First-principles data

NiTi3Ta2 (R-3m, No. 166) was studied in rSCAN, where its density of states N(E) averaged over approximately E_F ± 0.2 eV equals 0.935 states/eV per atom. rhombohedral perovskite NbKO3 was studied in r2SCAN, where its ε(0) equals 33.8. Experimentally, NbKO3 (Amm2) has a static permittivity of 1000 (single crystal, component paired with r42).